Computed values

We ran r²SCAN on a neutral vacant Si site (site 3 of 4) in orthorhombic C1 Ge1 Si2 (Pmc21) (32-atom simulation cell) and found that its largest host-atom relaxation distance is 0.460 Å.